First-principles data

According to PBEsol + spin-orbit coupling, Hf₂N (space group P3̄m1) has an a-axis resistivity at 300 K of 46 uOhm cm and an electrical resistivity along the c axis at 300 K of 38 uOhm cm.

According to r2SCAN, PrAgSb₂ (space group P4/nmm) has an a-axis resistivity at 300 K of 17 uOhm cm and an electrical resistivity along the c axis at 300 K of 170 uOhm cm.